First-principles data

r2SCAN+rVV10 predicts that monoclinic Rb2HgO (Cm) has an effective mass of electrons along the crystallographic a axis of 0.46 m0, an effective electron mass in the b direction of 1.3 m0 and an out-of-plane (⊥ ab) electron effective mass m* of 16 m0.

r²SCAN gives alpha-Bi2Sn2O7 (Cc) an electron effective mass m* along a direction tilted 10° from the reciprocal axis a* of 0.42 m0, an effective electron mass in the b direction of 0.44 m0 and a conduction-band effective mass at 10° from the c axis of 0.46 m0.

r2SCAN+U gives monoclinic Li2NiTiO4 (P2/m) an effective electron mass in the b direction of 0.79 m0 and an effective mass of electrons in the [101] direction of 3.2 m0.

r2SCAN+rVV10 predicts that trigonal BaCd2Sb2 (P-3m1) has an electron eff. mass (ab plane) of 0.083 m0 and an electron mass parallel to the c-axis of 8.7 m0.

r2SCAN+rVV10 gives tetragonal RbYSe4 (P4/nbm) an electron eff. mass (ab plane) of 0.36 m0 and an electron mass parallel to the c-axis of 3.5 m0.

r2SCAN+rVV10 gives tetragonal Cs2CuBr4 (P4/mmm) an electron eff. mass (ab plane) of 26 m0.

r2SCAN+U gives orthorhombic Sr2YCu2CoO7 (Fmmm) an effective mass of electrons along the crystallographic a axis of 0.67 m0 and an effective electron mass in the b direction of 0.73 m0.

r2SCAN+rVV10 predicts that trigonal Fr3IBr2 (P-3m1) has an electron eff. mass (ab plane) of 0.34 m0 and an electron mass parallel to the c-axis of 0.33 m0.

r2SCAN+U gives monoclinic Na2CuFeO4 (P2/m) an effective mass of electrons along the crystallographic a axis of 0.84 m0 and an effective electron mass in the b direction of 1.1 m0.

r²SCAN predicts that monoclinic SrCrThN4 (P21/m) has an effective electron mass in the b direction of 1.2 m0, an electron mass parallel to the c-axis of 1.2 m0 and a m_e* (⊥ bc) of 12 m0.

r²SCAN gives orthorhombic Gd4GeO8 (Pnma) an electron mass parallel to the c-axis of 0.53 m0, an effective electron mass in the b direction of 0.60 m0 and an effective mass of electrons along the crystallographic a axis of 0.64 m0.

r2SCAN+rVV10 gives C10H14N2O4S (P-1) an electron m* at 2° relative to the a axis of 2.1 m0 and an effective electron mass at 13° to the ab-plane normal of 9.6 m0.

r²SCAN predicts that monoclinic Fr2Mg3F8 (C2/m) has an effective electron mass in the b direction of 0.39 m0, a conduction-band effective mass at 2° from the c axis of 0.42 m0 and an electron effective mass m* along a direction tilted 2° from the reciprocal axis a* of 0.78 m0.

r²SCAN gives monoclinic ZnPdF5 (C2/c) an electron m* at 18° relative to the a axis of 1.6 m0, an effective electron mass at 18° to the ab-plane normal of 1.8 m0 and an effective electron mass in the b direction of 2.2 m0.

r2SCAN+rVV10 gives monoclinic Zn3PAt3 (Pm) an effective electron mass at 20° to the ab-plane normal of 0.13 m0 and an electron mass transverse to that direction of 0.14 m0.

r2SCAN+U+rVV10 predicts that monoclinic GaTiI4 (C2/m) has an effective electron mass in the b direction of 1.5 m0 and an effective electron mass at 15° to the ab-plane normal of 26 m0.

r²SCAN predicts that trigonal Ba3CrPu2O9 (P-3m1) has an electron eff. mass (ab plane) of 34 m0 and an electron mass parallel to the c-axis of 8.9 m0.

r2SCAN+rVV10 predicts that monoclinic Zn2PtBr8 (C2/m) has a m_e* (⊥ bc) of 5.8 m0, an effective electron mass in the b direction of 11 m0 and an electron mass parallel to the c-axis of 18 m0.

r2SCAN+rVV10 predicts that orthorhombic SrLaAgTe2Se (Cmcm) has an effective mass of electrons along the crystallographic a axis of 0.46 m0, an effective electron mass in the b direction of 0.85 m0 and an electron mass parallel to the c-axis of 1.1 m0.

r2SCAN+rVV10 predicts that orthorhombic C10H18N4O3 (Cmcm) has an effective mass of electrons along the crystallographic a axis of 2.1 m0 and an effective electron mass in the b direction of 7.4 m0.

r²SCAN predicts that monoclinic K3SbBr2F6 (C2/m) has a conduction-band effective mass at 7° from the c axis of 1.1 m0, an effective electron mass in the b direction of 1.2 m0 and an electron effective mass m* along a direction tilted 7° from the reciprocal axis a* of 1.3 m0.

r2SCAN+rVV10 predicts that monoclinic NaBeInBr4 (P21/m) has an effective electron mass at 2° to the ab-plane normal of 0.57 m0, an effective electron mass in the b direction of 0.84 m0 and an electron m* at 2° relative to the a axis of 1.1 m0.

r²SCAN predicts that Cu2MnSnSeS3 (Cm) has a conduction-band effective mass at 19° from the c axis of 0.19 m0 and an electron mass transverse to that direction of 0.23 m0.

r2SCAN+U predicts that ZnNiO(AsO4) (Pnma) has an effective electron mass in the b direction of 0.63 m0, an electron mass parallel to the c-axis of 0.87 m0 and an effective mass of electrons along the crystallographic a axis of 1.0 m0.

r2SCAN+rVV10 gives orthorhombic YAlSe3 (Ama2) an effective mass of electrons along the crystallographic a axis of 0.26 m0, an electron mass parallel to the c-axis of 1.4 m0 and an effective electron mass in the b direction of 6.3 m0.

r2SCAN+rVV10 gives monoclinic Cs4SnSiSe6 (Cm) an effective electron mass in the b direction of 1.2 m0, an out-of-plane (⊥ ab) electron effective mass m* of 1.4 m0 and an effective mass of electrons along the crystallographic a axis of 4.4 m0.

r2SCAN+U gives monoclinic LiCrW2O8 (C2/c) a conduction-band effective mass at 15° from the c axis of 2.4 m0, an effective electron mass in the b direction of 4.3 m0 and an electron effective mass m* along a direction tilted 15° from the reciprocal axis a* of 5.3 m0.

r2SCAN+U gives trigonal TlMnMoF6 (P-31c) an electron eff. mass (ab plane) of 0.99 m0 and an electron mass parallel to the c-axis of 1.0 m0.

r²SCAN predicts that monoclinic TlAlV2O8 (C2/m) has an effective electron mass at 3° to the ab-plane normal of 1.5 m0, an effective electron mass in the b direction of 3.1 m0 and an electron m* at 3° relative to the a axis of 4.5 m0.

r²SCAN gives tetragonal CuInGeS4 (I-4) an electron eff. mass (ab plane) of 0.23 m0 and an electron mass parallel to the c-axis of 0.31 m0.

r2SCAN+rVV10 predicts that monoclinic Ca4GeBr4 (C2/m) has an effective electron mass in the b direction of 0.33 m0, an electron m* at 18° relative to the a axis of 0.54 m0 and an effective electron mass at 18° to the ab-plane normal of 0.99 m0.

r2SCAN+U gives monoclinic MgMnP2O7 (P21/c) an electron m* at 19° relative to [101] of 0.49 m0, an effective electron mass in the b direction of 0.50 m0 and an electron m* at 3° relative to [10−1] of 0.53 m0.